Computed values

Formula	Symmetry	System	Functional	Remark	Result
Ba3V2O3S4	No. 173	Sc_V (3-fold site), 1 in 4	HSE06 hybrid DFT	-	net spin magnetization integrated over the cell 2 μ_B; maximum spin magnetic moment on a single atom 1.553 μ_B
CsTiSe2	No. 15	-	r2SCAN meta-GGA	doubtful	harmonic average of the effective mass of holes over crystal directions 4.037 m0
BaFe2P2O8	No. 148	-	DFT (PBEsol)	-	formation enthalpy -2.19 eV atom⁻¹
Li7AuN2	No. 65	Si_N, 1 in 12	r2SCAN+rVV10	doubtful: the moment doesn't fit the electron count, so bands are partly filled on this k-mesh	net spin magnetization integrated over the cell 0.875 μ_B; maximum spin magnetic moment on a single atom 0.094 μ_B
Sc2Zr2Ag (1 1 0)	No. 139	9.0 Å film	HSE06 hybrid DFT	-	work function Φ 3.26 eV
CaHOF (0 1 0)	No. 31	11.1 Å film	HISS	-	IP 8.62 eV
Zn2InAsN4	No. 31	-	PET-MAD-S 1.6 (machine-learned potential)	-	arithmetic mean of the Voigt and Reuss shear moduli 77.51 GPa; Hill Young's modulus EH 200.1 GPa; frequency of the highest optical mode at Γ in the computed cell 767.3 cm^-1; Poisson's ratio from the Hill-averaged bulk and shear moduli 0.291; polycrystalline P-wave velocity 6.446 km/s; S-wave velocity of the polycrystalline material 3.500 km/s
Cs2SrSn2Se4 (0 1 0)	No. 12	6.3 Å film	PET-MAD-S 1.6 (machine-learned potential)	doubtful: the cells may differ in a second way, such as a distortion that only some of them made, so their differences needn't come from the stated change	E_surf 0.40 J m⁻²
Sn2Pt2SSe7	Cm	sheet, 2 layers	TASK	doubtful	E_vac − E_CBM 4.53 eV
Nb10Ge7	No. 162	V_Nb^× (site 1 of 3), 34-atom cell, Nb-rich	HSE06 hybrid DFT	doubtful: it includes the strain energy of another functional's geometry	formation enthalpy 2.08 eV
HfRh6Ge3P	No. 187	-	rev-vdW-DF2	-	DOS near EF (about ±0.4 eV) 0.474 states/eV per atom
SnTeS4	No. 31	Ga_Te, 1 in 4	r2SCAN+D3(BJ)	-	substitution energy -1.48 eV
HgZnSe2	No. 8	-	PET-MAD-S 1.6 (machine-learned potential)	-	arithmetic mean of the Voigt and Reuss shear moduli 20.57 GPa; Hill Young's modulus EH 54.66 GPa; Poisson's ratio from the Hill-averaged bulk and shear moduli 0.329; polycrystalline P-wave velocity 3.449 km/s; S-wave velocity of the polycrystalline material 1.742 km/s; Debye temperature from elastic wave velocities 196.4 K
La6InSn2	No. 189	-	r2SCAN+D3(BJ)-ATM	-	formation enthalpy -0.63 eV atom⁻¹
In2GaAl3Sb6	No. 1	Ga_In^× (site 2 of 2), 36-atom cell	r2SCAN meta-GGA	-	mean outward relaxation of the nearest neighbours around the defect -0.134 Å; largest atomic shift in the host crystal 0.142 Å
CaVB4	No. 191	Vac_B^×, 24-atom cell	r2SCAN meta-GGA	-	mean outward relaxation of the nearest neighbours around the defect 0.090 Å; largest atomic shift in the host crystal 0.116 Å
LiSO3F (lithium fluorosulfate)	No. 12	sheet, 2 layers	HSE06 hybrid DFT	-	calculated direct gap Eg,dir 8.083 eV
K2RuO2F4	No. 12	Cl_O, 1 in 8	DFT-LDA	-	net spin magnetization integrated over the cell 2.993 μ_B; maximum spin magnetic moment on a single atom 1.713 μ_B
PdNi2B (0 1 0)	No. 63	8.3 Å film	HSE03	-	DOS near EF (about ±0.2 eV) 0.476 states/eV per atom
La5RuSn2 (0 1 0)	No. 55	6.2 Å film	DFT (PBEsol)	-	DOS near EF (about ±0.2 eV) 0.911 states/eV per atom
AuAg4In (1 0 0)	No. 12	4.3 Å film	r2SCAN+SOC	doubtful: the k-mesh, or the interpolation on it, may be too coarse	work function Φ 4.09 eV
WVO4 (1 0 0)	No. 113	9.4 Å film	DFT-LDA	doubtful: it includes the strain energy of another functional's geometry	E_surf 1.60 J m⁻²
Mn3Al10	No. 194	Co_Mn, 1 in 6	DFT (PBEsol)	-	DOS near EF (about ±0.4 eV) 0.504 states/eV per atom; electron spin polarization in an energy window around EF 1.64 %; net spin magnetization integrated over the cell 4.38 μ_B; maximum spin magnetic moment on a single atom 1.109 μ_B
KB3S5	No. 1	Ga_B (site 2 of 3), 1 in 12	rVV10	doubtful: it includes the strain energy of another functional's geometry	substitution energy 0.12 eV
Pb6S2Se3Te	No. 2	V_S^×, 36-atom cell, from the pure elements	SevenNet-l3i5 (machine-learned potential)	-	formation enthalpy 1.71 eV
MgScCo4B4	No. 123	V_B^× (site 1 of 2), 40-atom cell	HISS	-	DOS near EF (about ±0.4 eV) 0.213 states/eV per atom
Hf3NiGe2	No. 62	-	r2SCAN+rVV10	-	formation enthalpy -0.73 eV atom⁻¹
NbOBr2 (niobium oxydibromide)	-	Sb_Nb in a sheet, 1 in 8	HISS+SOC	-	IP 6.44 eV
BiSb11Te12	C2/m	far pair	HSE06+D3(BJ)	doubtful: it includes the strain energy of another functional's geometry	defect–defect interaction energy (negative if attractive) -0.008 eV
HfZr2TiN2	No. 38	O_N (next to 2 Hf, 2 Ti and 2 Zr), 1 in 8	MS1	doubtful: it includes the strain energy of another functional's geometry	substitution energy -1.56 eV
SnZrO3	No. 99	-	DFT (PBEsol)	-	average electron effective mass 0.33 m0
Ba4AsBr5	No. 71	-	r2SCAN meta-GGA	-	formation enthalpy -2.35 eV atom⁻¹